Simulation summary

Calculations on AlH3(N(CH3)3) adsorbed on Al-terminated θ-CuAl2(001) precovered with 2.2 hfac per nm² (1.83 nm² cell, hfac: hexafluoroacetylacetonate) with rev-vdW-DF2 (remark: this method missed its lab check on clean surfaces; the surface itself rearranges; the layer rearranges into a lower form than its reference; the layer has a lower arrangement that the search missed; the search may have missed a lower arrangement of the layer) yield an adsorption energy E_ads (negative = bound) of -2.02 eV. Calculations on hexafluoroacetylacetone (enol) adsorbed on fluorinated anatase TiO2(101), with 5.2 terminal F and 5.2 bridging F per nm² (coverage 0.86 per nm², intact) with rev-vdW-DF2//r²SCAN+rVV10 (remark: not checked against measurements) yield an adsorption energy (negative if bound) of -0.38 eV. With optB88-vdW//rev-vdW-DF2, we obtain for Co(acac)2 adsorbed on Si-terminated CoSi2(111) precovered with 4.0 CH3 per nm² (1.49 nm² cell, acac: acetylacetonate) (remark: the same calculation in rev-vdW-DF2 missed its lab check on clean surfaces; the surface itself rearranges) an adsorption energy E_ads (negative = bound) of -1.52 eV. With rev-vdW-DF2, we obtain for Si2H6 adsorbed on Si-terminated C54-TiSi2(111) precovered with 1.7 C6H6 per nm² (1.82 nm² cell) (remark: this method missed its lab check on clean surfaces; an adsorbed state may be short-lived; it may split as it lands) an adsorption energy E_ads (negative = bound) of -0.71 eV. With optB88-vdW//rev-vdW-DF2, we obtain for H2O2 adsorbed on Pt(111) (remark: the same calculation in rev-vdW-DF2 missed its lab check; some starts fell apart, so it may be short-lived) an adsorption energy E_ads (negative = bound) of -0.52 eV and a reaction energy of formation from gaseous H2O and gaseous H2 of 2.88 eV. Calculations on atomic Cl adsorbed on Si-terminated Mo3Si(110) precovered with 14.8 N per nm² (1.35 nm² cell) with r²SCAN+rVV10//rev-vdW-DF2 (remark: the same calculation in rev-vdW-DF2 missed its lab check on clean surfaces; the surface itself rearranges; the layer rearranges into a lower form than its reference; the layer has a lower arrangement that the search missed; may include a further rebuilding of the surface) yield an adsorption energy E_ads (negative = bound) of -4.12 eV. Calculations on Cl2 on wurtzite ZnO(0001) hydroxylated with 5.6 bridging OH per square nanometre (molecularly adsorbed at 0.92 per nm²) with rev-vdW-DF2//r²SCAN+rVV10 (remark: not checked against measurements; partly dissociated, with a bond stretched by over 18%; the slab has an unscreened polarization field; at best metastable, as a reacted form is lower in r2SCAN+rVV10; a bond of the surface opens) yield an adsorption energy (negative if bound) of -1.06 eV. Calculations on GaMe3 adsorbed on bare Si(111), with adatoms and rest atoms (2×2) (coverage 0.65 per nm², intact) with ωB97M-V//r²SCAN+rVV10 (remark: the same calculation in r2SCAN+rVV10 missed its lab check; at best metastable, as a reacted form is lower in r2SCAN+rVV10) yield an adsorption energy (negative if bound) of -1.02 eV. Calculations on N2O on OH/H-terminated Ge(100)-(2×1), one of each per dimer, with the OH groups all on one side of the dimer row (molecularly adsorbed at 0.78 per nm²) with RPBE-D3//r²SCAN+rVV10 (remark: not checked against measurements; at best metastable, as a reacted form is lower in r2SCAN+rVV10) yield an adsorption energy (negative if bound) of -0.22 eV. With ωB97M-V//r²SCAN+rVV10, we obtain for HBr/H:4H-SiC(000-1), with each top-layer C bonded to a single H (molecularly adsorbed at 1.02 per nm²) (remark: not checked against measurements) an adsorption energy (negative if bound) of -0.19 eV. With HSE06-D3//r²SCAN+rVV10, we obtain for MoO2Cl2 adsorption on fluorinated bixbyite In2O3(111), F coverage 10.1 nm⁻² (molecularly adsorbed at 0.56 per nm²) (remark: not checked against measurements; one of several forms of this termination; at best metastable, as a reacted form is lower in r2SCAN+rVV10) an adsorption energy (negative if bound) of -1.53 eV. With rev-vdW-DF2, we obtain for RuO4* on H-precovered Ru(10-15), 14.8 H nm⁻² (lateral cell area: 1.35 nm²) (remark: this method missed its lab check on clean surfaces; the layer rearranges into a higher form than its reference, and a lower one may exist; the layer has a lower arrangement that the search missed) an adsorption energy E_ads (negative = bound) of -4.55 eV. With HSE06-D3//r²SCAN+rVV10, we obtain for adsorbed Si2Cl6 on the clean p(2×2)-reconstructed Si0.5Ge0.5(100) surface with buckled dimers (molecularly adsorbed at 0.82 per nm²) (remark: the same calculation in r2SCAN+rVV10 missed its lab check; one random arrangement of the alloy; at best metastable, as a reacted form is lower in r2SCAN+rVV10) an adsorption energy (negative if bound) of -1.08 eV. Calculations on RuH2(PF3)4 adsorbed on Al/Ru-terminated RuAl(110) with RPBE//rev-vdW-DF2 (remark: the same calculation in rev-vdW-DF2 missed its lab check; a pose with a barely broken bond is lower; some starts fell apart, so it may be short-lived) yield an adsorption energy E_ads (negative = bound) of 0.35 eV and a formation energy referenced to solid Ru and gas-phase HF, PH3 and H2 of -5.38 eV. With r²SCAN+rVV10//rev-vdW-DF2, we obtain for atomic Cl adsorbed on Si-terminated tetragonal WSi2(112) precovered with 14.5 F per nm² (1.24 nm² cell) (remark: the same calculation in rev-vdW-DF2 missed its lab check on clean surfaces; the surface itself rearranges; the layer rearranges into a lower form than its reference; the layer has a lower arrangement that the search missed; may include a further rebuilding of the surface) an adsorption energy E_ads (negative = bound) of -2.84 eV. Calculations on N2O adsorbed on Mo(110) with a precoverage of 2.9 (CH3)3CN nm⁻² (lateral cell area: 1.75 nm²) with optB88-vdW//rev-vdW-DF2 (remark: the same calculation in rev-vdW-DF2 missed its lab check on clean surfaces; an adsorbed state may be short-lived; it may split as it lands) yield an adsorption energy E_ads (negative = bound) of -2.43 eV.